DFT results

Compound, Symmetry, System, Theory, Remark, Result
ScRhIn5, P4/mmm, "Nb substituting for Sc, 1 in 4", PBEsol, -, DOS near EF (about ±0.4 eV) 0.401 states/eV per atom
Nb11W intermetallic, "Immm, No. 71", -, HSE06, -, DOS near EF (about ±0.4 eV) 1.102 states/eV per atom
Ti3Pb intermetallic, "Cmcm, No. 63", -, vdW-DF-C09, -, DOS near EF (about ±0.4 eV) 1.247 states/eV per atom
LaAg2Al2, Cmme, "Li substituting for Ag (4-fold site), 1 in 12", r²SCAN+SOC, -, DOS near EF (about ±0.4 eV) 0.561 states/eV per atom
Ga5N2P2Sb, "Cm, No. 8", -, LDA, -, DOS near EF (about ±0.4 eV) 0.168 states/eV per atom
Cu8O7, I-4m2, -, LDA, -, DOS near EF (about ±0.4 eV) 0.633 states/eV per atom; largest local spin magnetic moment μ_spin 0.002 Bohr magnetons
GeSi7C2, P1, -, LDA, -, DOS near EF (about ±0.4 eV) 0.069 states/eV per atom
Rh6B2Sn3Bi2, P-62m, -, PBEsol, -, DOS near EF (about ±0.4 eV) 0.427 states/eV per atom
CoSn2, I4/mcm, "Bi substituting for Co, 1 in 8", HSE06, -, DOS near EF (about ±0.4 eV) 0.427 states/eV per atom
TiIrCo, P63/mmc, -, SOGGA, -, DOS near EF (about ±0.4 eV) 0.798 states/eV per atom
Fe12Ga2SiGe, "I4/mmm, No. 139", -, EV93, -, DOS near EF (about ±0.4 eV) 0.816 states/eV per atom; spin polarization near the Fermi level -28.24 %; largest local spin magnetic moment μ_spin 2.512 Bohr magnetons
Rh2PtNi intermetallic, "P4/mmm, No. 123", "Al on the Ni site (Al_Ni), 1 out of 8", r2SCAN, -, DOS near EF (about ±0.4 eV) 1.127 states/eV per atom; spin polarization near the Fermi level -32.01 %; M_tot per cell 14.91 Bohr magnetons; largest local spin magnetic moment μ_spin 0.998 Bohr magnetons
Ba2NiP (barium nickel phosphide), "R3m, No. 160", -, vdW-DF-cx, -, DOS near EF (about ±0.4 eV) 0.601 states/eV per atom
MgTi2O4, I41/amd, "Fe substituting for Mg, 1 in 4", PBEsol, -, DOS near EF (about ±0.4 eV) 0.574 states/eV per atom; spin polarization near the Fermi level -13.67 %; M_tot per cell 2.005 Bohr magnetons; largest local spin magnetic moment μ_spin 2.897 Bohr magnetons
SrIr2B2 (strontium iridium boride), "Fddd, No. 70", "neutral missing Sr atom (v_Sr), cell size N_atoms = 30", r²SCAN+SOC, -, DOS near EF (about ±0.4 eV) 0.200 states/eV per atom
Zr2AgSe4, I41/amd, "W substituting for Zr, 1 in 8", HSE06, "doubtful: the average over energy may be far from the value at the Fermi level itself, and can even change the other way", DOS near EF (about ±0.4 eV) 0.078 states/eV per atom
IrRhCoAl3 intermetallic, "P4mm, No. 99", "Ag on the Ir site (Ag_Ir), 1 out of 4", HSE06, -, DOS near EF (about ±0.4 eV) 0.168 states/eV per atom; spin polarization near the Fermi level 19.98 %; M_tot per cell 4.296 Bohr magnetons; largest local spin magnetic moment μ_spin 1.448 Bohr magnetons
CoCu6 intermetallic, "R-3m, No. 166", "Ag on the Cu site (Ag_Cu) (site 1 of 3), doped with 16.7% silver", AM05, -, DOS near EF (about ±0.4 eV) 0.523 states/eV per atom; spin polarization near the Fermi level -40.95 %; M_tot per cell 1.551 Bohr magnetons; largest local spin magnetic moment μ_spin 1.556 Bohr magnetons
TiCoSi (titanium cobalt silicide), "P31m, No. 157", "Y on the Ti site (Y_Ti), 1 out of 9", HSE06, -, DOS near EF (about ±0.4 eV) 0.339 states/eV per atom
WC-type zirconium monotelluride, -, -, PBEsol, -, DOS near EF (about ±0.4 eV) 0.258 states/eV per atom; polycrystalline shear modulus in the Voigt-Reuss-Hill approximation 62.71 GPa; Young's modulus E in the Hill approximation 157.0 GPa; C11 144.2 GPa; C12 63.27 GPa; C13 89.35 GPa
Y6FeIn2 intermetallic, "P-62m, No. 189", -, HSE06, -, DOS near EF (about ±0.4 eV) 0.641 states/eV per atom; spin polarization near the Fermi level 17.01 %; largest local spin magnetic moment μ_spin 2.946 Bohr magnetons
HfTaC2 (hafnium tantalum carbide), "R-3m, No. 166", "neutral missing C atom (v_C), cell size N_atoms = 28", rev-vdW-DF2, -, DOS near EF (about ±0.4 eV) 0.256 states/eV per atom
AsP3, R3m, -, optB88-vdW, -, DOS near EF (about ±0.4 eV) 0.172 states/eV per atom
vanadium monoboride (VB), "I41/amd, No. 141", -, HSE12s, -, DOS near EF (about ±0.4 eV) 0.265 states/eV per atom